Within DFT-PBE, rhombohedral Ti4C3N (R-3m, rhombohedral) ((0001) biaxial strain, ε = +0.75%) is found to have a N(E) within ~0.2 eV of E_F of 0.203 states/eV per atom, an elastic strain energy of 1.927 meV/atom and a mean in-plane stress σ_∥ (positive = tensile) of 4.306 GPa. cubic LiMg2Pt (Fm-3m, cubic) was studied in TPSS, where its N(E) within ~0.2 eV of E_F equals 0.364 states/eV per atom and its ⟨v_F⟩ equals 8.266 10⁵ m/s. Within DFT (r2SCAN), trigonal Pb3SiSe (P3m1, trigonal) is found to have a N(E) within ~0.2 eV of E_F of 0.342 states/eV per atom. Within DFT (LDA), α-Ta2C (P-3m1, trigonal) ((0001) biaxial strain, ε = -1.5%) (remark: doubtful: the k-mesh, or the interpolation on it, may be too coarse) is found to have a N(E) within ~0.2 eV of E_F of 0.223 states/eV per atom and a ⟨v_F⟩ of 3.909 10⁵ m/s. A two-dimensional structure of WReS4 was studied in DFT-PBEsol, where its N(E) within ~0.2 eV of E_F equals 0.528 states/eV per atom. Within DFT (LDA), monoclinic Ni2Cu3 (C2/m, monoclinic) (uniaxially strained by -3% along [100], zero transverse strain) (remark: doubtful: the average over energy may be far from the value at the Fermi level itself, and can even change the other way) is found to have a N(E) within ~0.2 eV of E_F of 0.787 states/eV per atom. trigonal Ag2Sn3 (P-3m1, trigonal) (-3% uniaxial strain parallel to [11-20]) was studied in LAK, where its N(E) within ~0.2 eV of E_F equals 0.415 states/eV per atom. hexagonal SrMg3 (P63/mmc, hexagonal) ((0001) biaxial strain, ε = +0.75%) was studied in DFT (r2SCAN), where its N(E) within ~0.2 eV of E_F equals 0.646 states/eV per atom and its mean in-plane stress σ_∥ (positive = tensile) equals 0.302 GPa. Within vdW-DF-cx, hexagonal TiReSe4 (P-6m2, hexagonal) (at a pressure of 1.5 GPa) is found to have a N(E) within ~0.2 eV of E_F of 0.744 states/eV per atom. Within LDA (VWN), trigonal SnMoS2Se2 (P3m1, trigonal) is found to have a N(E) within ~0.2 eV of E_F of 0.267 states/eV per atom. Within WC, Al (Fm-3m) (+1% biaxial strain in the (001) plane) is found to have a N(E) within ~0.2 eV of E_F of 0.388 states/eV per atom and a ⟨v_F⟩ of 14.94 10⁵ m/s. Within optB88-vdW, monoclinic PdNiGeSi (P21/m, monoclinic) ((001) biaxial strain, ε = +4.5%) is found to have a N(E) within ~0.2 eV of E_F of 0.339 states/eV per atom. Within DFT-PBE, rhombohedral TaNbC2 (R-3m, rhombohedral) is found to have a N(E) within ~0.2 eV of E_F of 0.342 states/eV per atom and a ⟨v_F⟩ of 7.385 10⁵ m/s. Within DFT (LDA), cubic LaZn (Pm-3m, cubic) is found to have a N(E) within ~0.2 eV of E_F of 0.974 states/eV per atom and a ⟨v_F⟩ of 4.539 10⁵ m/s. Within DFT-PBE, tetragonal Be2RuPt (P4/mmm, tetragonal) is found to have a N(E) within ~0.2 eV of E_F of 0.595 states/eV per atom and a ⟨v_F⟩ of 4.943 10⁵ m/s. Within DFT-PBE, VMoSe4 (P-6m2) (on the lattice of NbMoSe4) is found to have a N(E) within ~0.2 eV of E_F of 0.188 states/eV per atom, a near-E_F spin polarization of -44.92 % and a largest atomic spin magnetic moment of 1.194 μ_B. GeSi3C6 (Cm) (-2% biaxial strain in the (001) plane) was studied in PBEsol+D3, where its N(E) within ~0.2 eV of E_F equals 0.171 states/eV per atom. rhombohedral Rh3Cu3Ni2 (R-3m, rhombohedral) was studied in DFT-PBE, where its N(E) within ~0.2 eV of E_F equals 1.407 states/eV per atom, its near-E_F spin polarization equals -26.13 % and its largest atomic spin magnetic moment equals 0.470 μ_B. Within DFT (r2SCAN), fcc In is found to have a N(E) within ~0.2 eV of E_F of 0.434 states/eV per atom and a ⟨v_F⟩ of 15.21 10⁵ m/s. Within LAK, CrFeB8 (P2/m) (-2.4% biaxial strain in the (001) plane) (remark: doubtful: the average over energy may be far from the value at the Fermi level itself, and can even change the other way) is found to have a N(E) within ~0.2 eV of E_F of 0.111 states/eV per atom. Within DFT (LDA), monoclinic CrMoB8 (C2/m, monoclinic) (at the lattice parameters of CrMnB8) is found to have a N(E) within ~0.2 eV of E_F of 0.112 states/eV per atom. orthorhombic AgLiTa2S6 (Cmmm, orthorhombic) was studied in revTPSS, where its N(E) within ~0.2 eV of E_F equals 0.207 states/eV per atom. GeSi2C2Sn (Imm2) (+1% uniaxial strain along [010], other dimensions held) was studied in DFT-PBEsol, where its N(E) within ~0.2 eV of E_F equals 0.269 states/eV per atom, its elastic strain energy equals 0.718 meV/atom and its σ (uniaxial, tension positive) equals 1.403 GPa. Within DFT-PBEsol, shandite-type Ni3Pb2Se2 (R-3m, rhombohedral) is found to have a N(E) within ~0.2 eV of E_F of 0.554 states/eV per atom.